Calculations on a gold-on-indium substitution in cubic In2O3 (charge +1, spin 1/2, on the In site with 6 O at a mean 2.18 Å, about Ci symmetry, nucleus: In with 6 O at 2.13 to 2.23 Å, 3.87 Å from the atom with the most spin, mean of 2 alike) with PBEsol on HSE06 geometries (remark: this charge is never the stable one; rough, as it's sensitive to the k-mesh; the isotropic part lacks core polarization) yield a Fermi contact hyperfine parameter a of ¹¹⁵In of -0.08 MHz and an anisotropic ¹¹⁵In hyperfine interaction constant b (A∥ = a + 2b) of 3.12 MHz.
Calculations on a pair made of a vacancy on the gallium sublattice and a tungsten-on-indium substitution in InGaZnO4 (space group P2/m) (Ga and Zn ordered in rows, charge -1, spin 1/2, on the In site with 6 O at a mean 2.19 Å, about C1 symmetry, nucleus: In with 6 O at 2.12 to 2.26 Å, 3.34 Å from the atom with the most spin) with hybrid DFT (HSE06) (remark: sensitive to the k-mesh; the isotropic part lacks core polarization) yield a Fermi contact hyperfine parameter a of ¹¹⁵In of 318 MHz and an anisotropic ¹¹⁵In hyperfine interaction constant b (A∥ = a + 2b) of 4.69 MHz.
Calculations on a gallium-on-phosphorus substitution in zinc-blende InP (space group F-43m) (charge +3, spin 1/2, about Cs symmetry, nucleus: In with 3 P at 2.51 to 2.56 Å and 1 Ga at 2.78 Å, 2.78 Å from the atom with the most spin, mean of 2 alike) with r2SCAN on HSE06 geometries (remark: this charge is never the stable one; the isotropic part lacks core polarization; in a test radical the isotropic part was over 25% off the all-electron value) yield a Fermi contact hyperfine parameter a of ¹¹⁵In of 251 MHz and an anisotropic ¹¹⁵In hyperfine interaction constant b (A∥ = a + 2b) of 65.5 MHz.